DFT results

With TASK on r²SCAN+rVV10 geometries, we obtain for 2H-MoTe2 (P63/mmc) with Sn on 4.17% of the Mo sites (5.4×10²⁰ cm⁻³) (bulk layered crystal, periodic array of neutral dopants, at the undoped r2SCAN+rVV10 lattice, no spin-orbit coupling) (remark: not checked against measurements) an EC,K − E_CBM (undoped host) of 0.027 eV and a depth of the K hole valley below the top of the valence band in the undoped host of 0.038 eV.
Calculations on 2H-MoTe₂ (P63/mmc) doped on the Te site to As/(As + Te) = 6.25% (1.6×10²¹ cm⁻³) (layered bulk, neutral dopants in a periodic supercell, undoped r2SCAN+rVV10 lattice parameters, without SOC) with TASK on r²SCAN+rVV10 geometries (remark: not checked against measurements; its carriers are neither clearly free nor bound) yield an EC,K − E_CBM (undoped host) of 0.027 eV, a shift on doping of the K conduction valley relative to the conduction band minimum of -0.070 eV and a depth of the K hole valley below the top of the valence band in the undoped host of 0.038 eV.